Computed values

HSE06 gives RbAc2AsS2 (P-3m1) a computed band gap E_g of 1.85 eV. r2SCAN+D4 predicts that F₂O₂U (R3̄m, rhombohedral) has a computed band gap E_g of 2.72 eV.